DFT results

r²SCAN run on Au₂Mg₃Y₂ (space group C2/m) finished: colour CIELAB (L*) = 82, colour CIELAB (a*) = 1, colour CIELAB (b*) = 6, colour CIELAB (C*) = 6
r²SCAN run on NiErBC (space group P4/nmm) finished: colour CIELAB (L*) = 75, colour CIELAB (a*) = 1, colour CIELAB (b*) = 1, colour CIELAB (C*) = 1